Computed values

Ti$_{5}$In$_{2}$Bi (I4/mmm), cadmium dopant on an indium site, 1 in 8 by hybrid DFT (HSE06) => substitution energy 0.6 eV
Ta2Ni2GeSi (Pmc21) by DFT-PBEsol => density of states within about 0.4 eV of the Fermi energy 0.556 states/eV per atom, modulus of rigidity (Hill average) 93.17 GPa, VRH-averaged elastic modulus E 246.1 GPa, ν (Hill average) 0.321, polycrystalline longitudinal elastic wave velocity v$_{l}$ 5.444 km/s, shear sound speed (polycrystalline) 2.798 km/s
La$_{3}$Pt$_{2}$In$_{3}$ (P-62m) by r²SCAN+SOC (remark: doubtful: it includes the strain energy of another functional's geometry) => formation enthalpy -0.9 eV/atom
MgY$_{2}$Ga$_{2}$ (P4/mbm), (100) surface plane, 7.3 Å film by HISS+SOC (remark: doubtful: it includes the strain energy of another functional's geometry) => surface energy γ 1.5 J/m^2
Ga$_{3}$Al$_{2}$P$_{5}$ (C2) by HLE16 => calculated direct band gap 2.809 eV
Ti$_{3}$Co$_{4}$Zn (R-3m), niobium dopant on a titanium site (14-fold site), 1 in 12 by DFT-PBEsol => density of states within about 0.4 eV of the Fermi energy 0.770 states/eV per atom, spin polarization around the Fermi energy 24.08 %, total spin magnetic moment of the cell 7.876 μ_B, maximum spin magnetic moment on a single atom 0.730 μ_B
Ca5MnSe6 (C2/m), Br substituting for Se (site 2 of 2), 1 in 18 by r²SCAN+rVV10 (remark: doubtful: the moment doesn't fit the electron count, so bands are partly filled on this k-mesh) => total spin magnetic moment of the cell 14.3 μ_B, maximum spin magnetic moment on a single atom 4.585 μ_B
Zr$_{6}$AlCrO$_{2}$ (Amm2) by DFT (r2SCAN) => volume per atom 17 Å³ per atom
NbS$_{2}$Br$_{2}$ (C2/m), atomically thin sheet, 3 layers by HSE06+D3 => mean nearest-neighbor separation 2.374 Å, thickness t measured between outermost atomic centres 17.42 Å, average interlayer spacing 6.699 Å
NiCr2TiO6 (R3), neutral Ti-on-Cr antisite (site 1 of 2), 40-atom cell by SCAN+rVV10 => total spin magnetic moment of the cell 14 μ_B, maximum spin magnetic moment on a single atom 2.887 μ_B
Nb$_{8}$Ir (Fmmm), (010) surface plane, 9.7 Å film by DFT-PBEsol => calculated bandgap energy 0.0 eV
AuAg2In (I-4m2), Sn substituting for In, 1 in 8 by PET-OMAD-S (machine-learned potential) => substitution energy 0.1 eV
Cd$_{3}$HgSe$_{2}$Te$_{2}$ (Cmm2), sulfur dopant on a tellurium site, 1 in 8 by mBEEF (remark: doubtful: it includes the strain energy of another functional's geometry) => substitution energy -0.2 eV
MoWGe$_{2}$Si$_{2}$ (Amm2) by r²SCAN+rVV10 => volume per atom 14 Å³ per atom
Sc$_{3}$GaCN (P-3m1) by DFT (r2SCAN) => lattice parameter a 3.245 Å
MnTi3C2As2 (P3m1), neutral Mn-on-As antisite (next to 6 Ti), 32-atom cell, from the pure elements by DFT (r2SCAN) => E$_{f}$ 2.9 eV
cinnabar-type CdTe (P3121), Rh substituting for Cd, 1 in 12 by DFT-PBEsol => substitution energy 1.2 eV
monocalcium aluminate (P2$_{1}$/m), hydrogen dopant on an oxygen site (site 3 of 4), 6.25% H by vdW-DF-cx => total spin magnetic moment of the cell 1 μ_B, maximum spin magnetic moment on a single atom 0.226 μ_B
Hf$_{2}$Ti$_{3}$Ge$_{4}$ (P2$_{1}$/c), (010) surface plane, 10.3 Å film by PET-OMAD-S (machine-learned potential) => surface energy γ 2.2 J/m^2
Na$_{3}$GaI$_{4}$ (I4/mmm), tin dopant on a gallium site, 1 in 4 by optB86b-vdW => calculated gap between the highest occupied and lowest unoccupied levels 0.000 eV
InCuHfSe$_{3}$ (Cmcm), lead dopant on an indium site, 1 in 6 by SevenNet-l3i5 (machine-learned potential) => substitution energy 0.0 eV
Sc$_{6}$PtSeS (P-6) by DFT (LDA) => density of states within about 0.4 eV of the Fermi energy 1.058 states/eV per atom, mixing energy relative to Sc$_{6}$PtSe$_{2}$ and Sc$_{6}$PtS$_{2}$ in the P-62m structure 1.420 meV per atom
NbCl$_{2}$BrI (Immm) by DD-RSH-CAM => calculated width of the largest electronic gap close to E$_{F}$ 2.558 eV, calculated gap between the highest occupied and lowest unoccupied levels 2.558 eV
K$_{2}$MgSnTe$_{4}$ (I-42m), (100) surface plane, 4.3 Å film by hybrid DFT (HSE06) => surface energy γ 0.2 J/m^2